compound	system	method	result
gaseous ZnH(SMe)⁻	doublet, anion of: hydrido(methanethiolato)zinc	ωB97X-D3(BJ)	center–ligand internuclear distance R(Zn–H) 1.628 angstrom; R_Zn–S 2.299 angstrom; H-Zn-S bond angle 121 degrees
gaseous [ZnH(SH)]2	-	PBE0-D3(BJ)	Zn-H internuclear separation (center-ligand) 1.529 angstrom; Zn-S internuclear separation (center-ligand) 2.361 angstrom; q_IAO of the central Zn 1.15 e; QTAIM charge on the central Zn 0.83 e; d(M···M), M = central atom 3.013 angstrom